DFT results

Compound  Symmetry  Method  Result
SrHg2ZnO4  I4/mcm  r2SCAN  formation energy -1.38 eV per atom
CaCrCl$_{4}$  I4/mcm  r2SCAN+U+rVV10  magnetic moment 0.00 μB per atom